Simulation summary

compound; symmetry; theory; atomic volume [A^3/atom]
Tl3TaS2; P-6m2; r2SCAN+rVV10; 23.6